With LAK on r2SCAN geometries, we obtain for an O atom (bonded to 2 In, 1 Ga and 1 Zn; to 1 In, 1 Ga and 1 Zn without the defect; 3.95 Å from the defect) at an O vacancy holding one H (charge -1; as H on metal; the missing O was bonded to 1 Ga and 2 Zn; nearest metals Ga at 1.8 Å, Zn at 2.1 Å, Zn at 2.6 Å, In at 2.9 Å and Ga at 3.1 Å) in InGaZnO<sub>4</sub> (amorphous, low density, 5.53 g/cm³) (remark: such values missed their lab check; a learned potential made the glass; the structure isn't a minimum in HSE06; it may ionize in a larger cell; metals trap two of the electrons, and in HSE06 such forms are almost never as stable as charge +1; includes a lasting rearrangement of the glass) a quadrupole coupling C_Q of ¹⁷O of 3.51 MHz.